First-principles data

* Ir4AlGa3 in Im-3m: GGA-PBE (remark: doubtful) average DOS within approximately ±0.4 eV of the Fermi level 0.338 states/eV per atom
* ordered Zr₀.₂₅Ti₀.₇₅O₂ in P2/m, neutral oxygen vacancy (site 2 of 4), 48-atom cell, from the pure elements: optB86b-vdW (remark: doubtful: it includes the strain energy of another functional's geometry) defect formation energy 5.25 eV
* ordered Ga₀.₂₅In₀.₇₅As in Pmm2: GGA-PBEsol atomic volume 26.8 Å³ per atom
* ordered TlSe₀.₁₂₅S₀.₅Te₀.₃₇₅ in Cmm2, neutral selenium-on-sulfur antisite (site 1 of 3), 32-atom cell, from the pure elements: LDA (remark: doubtful: it includes the strain energy of another functional's geometry) defect formation energy 0.09 eV
* (001)-oriented CoNiGeSi surface in P2₁/m, 11.9 Å film: optB88-vdW (remark: doubtful: it includes the strain energy of another functional's geometry) γ_surf 1.81 J/m²
* (110)-oriented zinc-blende hafnium carbide surface in F-43m, 5.3 Å film: GGA-PBEsol mean nearest-neighbour distance 2.102 angstrom, geometric slab thickness excluding atomic radii 3.407 angstrom, smallest interatomic separation 2.097 angstrom
* ordered Ge₀.₁₂₅Si₀.₈₇₅C in P3m1: HSE06 theoretical maximum gap around the Fermi energy 2.877 eV, theoretical E_gap (HOMO-LUMO) 2.877 eV
* ordered Cs₀.₅K₀.₅HF₂ in I422: PBE+D3(BJ) me* 0.53 m_e
* LaLuY₂O₆ in P3m1: revTPSS me* 1.51 m_e
* yttrium monoselenide in I4/mmm, under -2% of biaxial strain in the (001) plane: GGA-PBE average DOS within approximately ±0.4 eV of the Fermi level 0.478 states/eV per atom
* (110)-oriented rutile-type silica surface, 6.0 Å film: GGA-PBE mean nearest-neighbour distance 1.710 angstrom, geometric slab thickness excluding atomic radii 5.541 angstrom, smallest interatomic separation 1.669 angstrom
* Cd5Se3Te2 in Imm2, (100) surface, 6.8 Å film: GGA-PBE ionization energy 5.50 eV
* wulfenite (lead molybdate), (001) surface plane, 9.0 Å film: B3LYP theoretical smallest direct gap 4.182 eV
* Cs₂AgGaCl₆ in P-3m1: PBE+D3(BJ) ⟨ε∞⟩ 2.865, long-wavelength index of refraction (isotropic average) 1.693, birefringence (ne − no) 0.068
* GaTeCl in Pnnm, ultrathin sheet, 2 layers: LDA (remark: doubtful) me* 0.23 m_e
* ordered Ti₀.₅Zr₀.₅N in P4/mmm, neutral nitrogen vacancy (next to 2 Ti and 4 Zr), 32-atom cell, from the pure elements: r2SCAN+rVV10 defect formation energy 3.75 eV
* 1T-tin diselenide in P-3m1, iodine at the selenium position, 1 in 18: PET-MAD-S 1.6+D3(BJ) (machine-learned potential) substitution energy E_sub -0.30 eV
* MgCdHgTe3 in Imm2: LDA+U me* 0.06 m_e
* (11-20)-oriented ordered AlP₀.₄As₀.₆ surface in R3m, 8.0 Å film: vdW-DF2 CBM depth below vacuum 4.07 eV
* Ga4PAs2Sb in Cm, (010) surface, 8.2 Å film: PET-OMAD-S (machine-learned potential) γ_surf 0.62 J/m²
* WS3 in P4/ncc, sheet, 3 layers: r2SCAN+D3(BJ) energy of cleavage 0.38 J/m²
* (110)-oriented zinc-blende cadmium telluride surface, 9.4 Å film: PBE0@PBE theoretical smallest direct gap 2.743 eV [observed: bulk CdTe (F-43m): band gap = 1.45 eV (bulk)]
* In₃Al₃SbP₂As₃ in P31m: PET-OMat-S+D3(BJ) (machine-learned potential) GH 30.59 GPa, polycrystalline Young's modulus (Hill) 79.03 GPa, maximum zone-centre phonon frequency ω_max of the modelled cell 398.7 cm⁻¹, ΔH_mix relative to InAlPAs (P3m1) and InAlSbAs (P3m1) -11.48 meV/atom, Poisson's ratio (Hill) 0.292, Vickers hardness (empirical model) 4.619 GPa
* TaNbN in P31m, carbon at the nitrogen position (site 1 of 2), 1 in 9: r²SCAN unit-cell parameter a 5.310 angstrom, c lattice constant 4.956 angstrom, average nearest-neighbor distance at the 6-coordinate dopant site 2.170 angstrom, atomic volume change ΔΩ/Ω0 0.338 %